Computed values

| crystal | system | method | remark | isotropic ¹⁷O HFCC [MHz] | anisotropic part b of the ¹⁷O hyperfine interaction (A∥ = a_iso + 2b) [MHz] |
|---|---|---|---|---|---|
| corundum (Al2O3) | C–Ca defect pair (CAl–CaAl), charge -1, spin 1/2, about C1 symmetry, nucleus: O with 3 Al at 1.78 to 1.85 Å, 2.48 Å from the atom with the most spin | r2SCAN on HSE06 geometries | in a test radical the isotropic part was over 25% off the all-electron value | -17.7 | -5.00 |
| monoclinic ZrO2 | Si–H defect pair (Si_Zr–H_i), charge 0, spin 1/2, about C1 symmetry, nucleus: O with 1 H at 1.00 Å and 3 Zr at 2.17 to 2.26 Å, 2.92 Å from the atom with the most spin | r2SCAN on HSE06 geometries | this charge is never the stable one; in a test radical the isotropic part was over 25% off the all-electron value | -68.3 | -14.6 |